{"formula": "GaSe", "case": "2D sheet, bilayer, 180° twist, Se on top of Ga", "xc": "LDA", "valence band maximum below the vacuum level [eV]": 5.48}
{"formula": "Co2PdPtNi2", "sg": "P3m1", "case": "1/1 superlattice", "xc": "r²SCAN", "remark": "doubtful: it includes the strain energy of another functional's geometry", "ΔHf [eV/atom]": 0.04}
{"formula": "Bi2Se3", "case": "2D sheet", "xc": "PBE+D3(BJ)", "valence band maximum below the vacuum level [eV]": 5.91}
{"formula": "Cu2ScAlO4", "sg": "P-3m1", "case": "1/1 superlattice", "xc": "MACE-MPA-0 (machine-learned potential)", "mean atomic volume [A^3/atom]": 11.8}